Simulation summary

We ran r2SCAN on HSE06 geometries on substitutional N neighboring substitutional Ga (NGe–GaGe) in diamond-cubic germanium in #227 (at the measured lattice, charge -1, spin 1/2, about C3v symmetry, nucleus: Ge with 4 Ge at 2.45 to 2.48 Å, 4.21 Å from the atom with the most spin, mean of 6 alike) (remark: the cell is far too small for this state; sensitive to the k-mesh; rough, as it's sensitive to the k-mesh; the isotropic part lacks core polarization) and found that its isotropic component of the germanium-73 hyperfine tensor is -20.1 MHz and its b(⁷³Ge) (hyperfine tensor with A∥ = a + 2b) is -0.64 MHz.
We ran HSE06 on Ge-site Y (YGe) in rutile germanium oxide in #136 (charge +1, spin 1, about C2v symmetry, nucleus: Ge with 6 O at 1.83 to 1.98 Å, 1.98 Å from the atom with the most spin, mean of 2 alike) (remark: the isotropic part lacks core polarization) and found that its isotropic component of the germanium-73 hyperfine tensor is 3.56 MHz and its b(⁷³Ge) (hyperfine tensor with A∥ = a + 2b) is 0.09 MHz.
When Si-site Ni (NiSi) in zinc-blende SiGe (an ordered alloy, charge -1, spin 1/2, about Cs symmetry, nucleus: Ge with 1 Ni at 2.29 Å and 3 Si at 2.35 to 2.43 Å, 2.29 Å from the atom with the most spin) is calculated with PBEsol on HSE06 geometries (remark: not the lowest state that a search found; not HSE06's ground state; the isotropic part lacks core polarization), the isotropic component of the germanium-73 hyperfine tensor is 3.97 MHz and the b(⁷³Ge) (hyperfine tensor with A∥ = a + 2b) is 0.51 MHz.
We ran PBEsol on HSE06 geometries on C-site O neighboring Si-site Ge (OC–GeSi) in 4H-carborundum (4H polytype, charge +1, spin 1/2, on the hexagonal site of C and the quasi-cubic site of Si, about Cs symmetry, nucleus: Ge with 3 C at 1.93 Å, part of the defect and with the most spin) (remark: the isotropic part lacks core polarization) and found that its isotropic component of the germanium-73 hyperfine tensor is -157 MHz and its b(⁷³Ge) (hyperfine tensor with A∥ = a + 2b) is -22.9 MHz.
When Al-site Hf neighboring Al-site Ge (HfAl–GeAl) in sapphire (aluminium oxide) (charge -1, spin 1/2, about C3 symmetry, nucleus: Ge with 3 O at 2.01 Å, part of the defect and with the most spin) is calculated with PBEsol on HSE06 geometries (remark: the isotropic part lacks core polarization), the isotropic component of the germanium-73 hyperfine tensor is -153 MHz and the b(⁷³Ge) (hyperfine tensor with A∥ = a + 2b) is -28.7 MHz.
We ran DD-PBE0 on HSE06 geometries on Al-site Mg neighboring Al-site Ge (MgAl–GeAl) in wurtzite aluminium nitride (charge -1, spin 1/2, about C1 symmetry, nucleus: Ge with 4 N at 1.90 to 2.00 Å, part of the defect and with the most spin) (remark: this charge is never the stable one; the isotropic part lacks core polarization) and found that its isotropic component of the germanium-73 hyperfine tensor is -516 MHz and its b(⁷³Ge) (hyperfine tensor with A∥ = a + 2b) is -9.25 MHz.